Crystal, System, Functional, Remark, Infrared band strength per cell for out-of-plane polarisation [km/mol]
OH-functionalized Si(111) surface with one group bonded to each top-layer Si, "band of the torsion of OH bonded to Si (mixed with the motion of the slab's own bonds; 6 modes per cell), slab model with a cell area of 1.2 nm²", rev-vdW-DF2, not checked against measurements; an idealized termination, 0.0